We ran r²SCAN ΔSCF on r²SCAN+rVV10 geometries on a surface Al atom (bonded to 3 N and F; 1.8 Å below the adsorbate-free surface's top heavy atom) beside intact adsorbed ZrCl4 on AlN(0001) surface with three F atoms per four surface Al atoms (coverage 1.00 per nm²) (remark: its lab check passed, but had no case like this; the slab has an unscreened polarization field; the slab's own field lowers the top's lines by roughly 0.55 eV against the substrate's; its calibration, in a metal, may not carry over; a bond of the surface opens) and found that its EB(Al 2p3/2) (adsorbate-free surface E_vac = 0, calibrated to one experimental line) is 80.87 eV. When a surface Al atom (bonded to 5 O, and to O of the adsorbate; 1.9 Å below the adsorbate-free surface's top heavy atom) beside intact adsorbed Si(OEt)4 on amorphous Al2O3 with 7.2 OH per nm² (coverage 0.45 per nm²) is calculated with HSE06 ΔSCF on r²SCAN+rVV10 geometries (remark: its lab check passed, but had no case like this; one small patch, and a learned potential made the glass; the surface is metastable, as it has a lower form; its calibration, in a metal, may not carry over), the EB(Al 2p3/2) (adsorbate-free surface E_vac = 0, calibrated to one experimental line) is 79.93 eV. When a surface Al atom (bonded to 7 Al, and to Cl and Ti of the adsorbate; 0.2 Å above the adsorbate-free surface's top heavy atom) beside the adsorbed product of the step TiCl4 → TiCl3* + Cl* on bare Al(111) (coverage 0.91 per nm²) is calculated with r²SCAN ΔSCF on r²SCAN+rVV10 geometries (remark: its lab check passed, but had no case like this; the product may have lower forms), the Al 2p3/2 binding energy (referenced to the Fermi level, calibrated to one measured line) is 73.07 eV, the aluminum 2p3/2 core-electron binding energy shift (ΔCEBE) from the same level in the substrate is 0.42 eV, the Al 2p3/2 core-level shift excluding final-state screening, relative to the same line of the substrate is 0.46 eV and the final-state (screening) contribution to the Al 2p3/2 binding energy shift from the substrate line is -0.04 eV.